cubic aluminum (Fm-3m, #225), (5 -1 1) surface plane, unreconstructed (100) vicinal
functional: r2SCAN+rVV10 on rescaled PBEsol geometries
remark: not checked against measurements
work function: 4.33 eV

(2×2) phase of fcc-site O on Ir(111) at 1/4 ML coverage, surface O atom (bonded to 3 Ir, and to Ti of the adsorbate; 0.1 Å above the adsorbate-free surface's top heavy atom) beside intact adsorbed Ti(NMe2)4, coverage = 0.98/nm2
functional: r2SCAN+rVV10
remark: partly dissociated, with a bond stretched by over 18%
bond length O-Ir: 2.10 Å
bond length O-Ti (to the adsorbate): 2.05 Å

lutetium-doped Ga0.75Sc0.25N, rocksalt phase, doping level 8.33% of cation sites, zero stress, one Ga32Sc12Lu4N48 special quasirandom structure (SQS)
functional: GGA-PBEsol
remark: the same calculation in r2SCAN+rVV10 missed its lab check
energy relative to the wurtzite phase: 357.0 meV per formula unit

CH3NH2* → CH2NH2* + H* on Al/Ni-terminated NiAl(110)
functional: RPBE//rev-vdW-DF2
activation barrier from the adsorbed reactant: 1.64 eV
energy of the transition state relative to the gas-phase reactant: 1.11 eV

the aqueous oxidation of the Si-Si bond of Si(SiH3)2(OH)-SiH3 (a cluster model of silicon) by HO2⁻, 6 further explicit waters, etchant at 1 mol/L, multistep oxidation
functional: PBE0-D3(BJ)/SMD//B3LYP-D4
remark: this method missed its lab check
Gibbs energy barrier at 25 °C (largest rise from the reactants or any minimum reached first): 45.2 kJ/mol
log10 of the Eyring rate per bond in s⁻¹ (25 °C, 1 mol/L of etchant): 4.9

the gas-phase reaction NiCl2(py) → NiCl2 + pyridine, py: pyridine
functional: a collision-limit estimate on PBE0-D3(BJ)
remark: not checked against measurements
log10 of an upper bound on the high-pressure rate constant in s⁻¹ (200 °C): 2.4
log10 of an upper bound on the high-pressure rate constant in s⁻¹ (300 °C): 5.0
log10 of an upper bound on the high-pressure rate constant in s⁻¹ (400 °C): 6.9

gaseous RuCl2Br, name: bromodichlororuthenium
functional: ωB97M-V//ωB97X-D3(BJ)
Ru 4d share of the extra electron's orbital in the relaxed anion: 84 %
Ru 5s share of the extra electron's orbital in the relaxed anion: 11 %
root-mean-square radius of the extra electron's orbital in the relaxed anion: 1.2 Å

amorphous phase of In-Ga-Zn-O with 1:2:1 cation stoichiometry, Zn atom (neighbours O at 1.92, 1.92, 2.08 and 2.09 Å; nearest metal In at 3.21 Å; 2.5 Å from the defect) at interstitial H (charge +1; as a hydroxyl; nearest metals Zn at 2.5 Å, Zn at 2.5 Å, Zn at 2.5 Å, Ga at 3.2 Å and Ga at 3.2 Å)
functional: r2SCAN ΔSCF
remark: not checked against measurements; a learned potential made the glass; without the cell's charged background, about 0.2 eV higher per unit of positive charge
core-level Zn 2p binding-energy shift (relative to its element's mean in the defect-free film): 0.32 eV

zinc-blende SiC (3C, F-43m) with 6.25% N substitution on the C sublattice (3.0×10²¹ dopants/cm³), neutral dopants in a periodic supercell, undoped r2SCAN lattice parameters, without SOC
functional: r²SCAN
remark: not checked against measurements
band velocity relative to the undoped band's (corrected for the array's band folding, at the Fermi surface): 1
spectral weight kept by the unfolded band (at the Fermi surface): 96 %
share of the band on N (at the Fermi surface): 3.2 %
share of the band on the replaced atom before doping (at the Fermi surface): 1.5 %

Cu(111) (clean surface), C atom (bonded to 3 H and N; one of 6 alike) of intact adsorbed SiH(NMe2)3, coverage = 1.14/nm2
functional: r2SCAN ΔSCF on r2SCAN+rVV10 geometries
remark: not checked against measurements
core-level C 1s binding-energy shift (relative to C bonded to 3 H and N in gaseous SiH(NMe2)3, after adding the adsorbate-free surface's work function): -0.65 eV
initial-state part of the C 1s shift (relative to C bonded to 3 H and N in gaseous SiH(NMe2)3, after adding the adsorbate-free surface's work function): 1.39 eV
final-state (screening) part of the C 1s shift (relative to C bonded to 3 H and N in gaseous SiH(NMe2)3, after adding the adsorbate-free surface's work function): -2.04 eV

WOBr3(ads) on W(110)
functional: optB88-vdW//rev-vdW-DF2
remark: the same calculation in rev-vdW-DF2 missed its lab check; a bond is so stretched that an adsorbate may be little more than its pieces; some starts fell apart, so it may be short-lived
adsorption energy (negative if bound): -5.20 eV
formation energy (against W(s), HBr(g), H2O(g) and H2(g)): -5.99 eV

electron-induced loss of a singly charged chlorine cation from gas-phase InCl(OH)2 leaving neutral In(OH)2 and 2 free electrons
functional: CCSD(T)//ωB97X-D3(BJ)
remark: not checked against measurements
thermochemical threshold energy at 0 K: 16.69 eV

amorphous HfO2 with 6.7 OH per nm², MoCl5 adsorbed, 1.19 nm² cell, gas at 10 Pa
functional: transition-state theory on ωB97M-V//r2SCAN+rVV10
remark: not checked against measurements; includes a rearrangement of the surface; one patch of a glass that a learned potential made
log10 of the equilibrium fractional coverage by the intact molecule, ignoring reactions (250 °C): 0.0

bilayer of α-In2Se3-type Ga2Se3 (fourfold side up) on α-In2Se3-type Ga2Se3 (fourfold side down) sliding from AbBcA BcAaB to AbBcA CaBbC stacking, atomic planes listed from the bottom, A/B/C for anions and a/b/c for cations
functional: optB86b-vdW
remark: not checked against measurements; sensitive to the choice of valence shells
interlayer binding energy (in AbBcA BcAaB stacking): 21.01 meV/Å²
peak interlayer shear stress (out of AbBcA BcAaB stacking): 424 MPa

gaseous HfEtCl, name: chloro(ethyl)hafnium
functional: PBE0-D3(BJ)//ωB97X-D3(BJ)
remark: the spin-orbit correction may lower a closed shell slightly too much
electronic energy of the triplet relative to the singlet: 0.31 eV

single bismuth adatom on suspended monolayer GaS without defects
functional: r2SCAN+rVV10
remark: this method missed its lab check
binding energy (at its deepest site, against the free atom, positive if bound): 0.20 eV
energy relative to the free atom (at the transition state for passing through): 3.33 eV
energy relative to bulk Bi (at its deepest site): 2.34 eV
energy relative to bulk Bi (at the transition state for passing through): 5.88 eV

reaction Me-amd* + HI* → HMe-amd* + I* on Ru(0001), HMe-amd: N,N'-dimethylacetamidine, Me-amd: N,N'-dimethylacetamidinate
functional: optB88-vdW//rev-vdW-DF2
remark: the same calculation in rev-vdW-DF2 missed its lab check
activation barrier from the separately adsorbed reactants: 0.25 eV

GaAl7N8 (Cm), C on Ga's site, an ordered alloy
functional: r2SCAN with HSE06 band edges
remark: a charge may not be stable; the host's gap may be too narrow; this method missed its lab check
transition level above valence band (+1/0): 3.79 eV
transition level below conduction band (+1/0): 1.44 eV
transition level above valence band (0/-1): 4.00 eV
transition level below conduction band (0/-1): 1.23 eV

gas-phase reaction Ir(EtCp)(cod) → Ir(EtCp) + cod, cod: 1,5-cyclooctadiene
functional: a collision-limit estimate on CCSD(T)//PBE0-D3(BJ)
remark: not checked against measurements
log10 of an upper bound on the high-pressure rate constant in s⁻¹ (200 °C): -33.6
log10 of an upper bound on the high-pressure rate constant in s⁻¹ (300 °C): -23.8
log10 of an upper bound on the high-pressure rate constant in s⁻¹ (400 °C): -17.0

electron-induced loss of a singly charged chlorine cation from gas-phase GeHCl leaving neutral GeH and 2 free electrons
functional: r2SCAN-D4//ωB97X-D3(BJ)
remark: not checked against measurements
thermochemical threshold energy at 0 K: 17.10 eV

zinc blende aluminum arsenide (F-43m, #216), Ta_Al defect, uncharged, 2 unpaired e⁻
functional: r²SCAN
on-site force constant of Ta (in any direction): 14.7 eV/Å²

the aqueous equilibrium [Ge(C2O4)(OH)2(H2O)2] + C2H2O4 ⇌ [Ge(C2O4)2(H2O)2] + 2 H2O, ligand, in any protonation state: oxalate
functional: r2SCAN-D4/SMD//B3LYP-D4 with no outer waters
remark: not checked against measurements, and ωB97M-V/SMD's mean absolute error on binding constants is 8.1 log units
log10 of the equilibrium constant at 25 °C: 2.9

B-Ta2O5 (C2/c), Y on Ta's site, in the growth that favours it most, with chemical potentials relative to the elements of -9.06 eV for Y and -8.07 eV for Ta
functional: r2SCAN with HSE06 band edges
remark: not checked against measurements
formation energy with Fermi level at valence band top (charge 0): 4.85 eV
formation energy with Fermi level at valence band top (charge -2): 6.88 eV
formation energy with Fermi level in mid gap: 2.14 eV

wz-Zn0.67Mg0.33O with Ce and compensating vacancies on 4.17% and 4.17% of the cation lattice sites, respectively, zero stress, one Zn28Mg16Ce2O48 special quasirandom structure (SQS)
functional: r2SCAN+rVV10
mean Bader charge of Zn: 1.28 e
mean Bader charge of Mg: 1.74 e
mean Bader charge of Ce: 2.31 e
mean Bader charge of O: -1.42 e